| compound | case | functional | remark | activation barrier relative to the adsorbed state [eV] |
|---|---|---|---|---|
| a-Al₂O₃ (7.2 OH/nm²) | reaction O-H* + Mo(PhEt)2 → O-Mo(PhEt)(PhEt·H)* (Mo(PhEt)2 = bis(ethylbenzene)molybdenum) at a full inhibitor layer of butylphosphonic acid (bound by BuPO3H2 + OH* → PC4H10O3* + H2O; 5.4 per nm²), 1.11 nm² supercell | optB88-vdW//r²SCAN+rVV10 | not checked against measurements; a surface atom is drawn up, over an unknown barrier; crowded by its periodic images; from a constrained structure, not a true saddle; one patch of a glass that a learned potential made; the reference layer relaxed to a lower form; the slab has a lower form | 16.84 |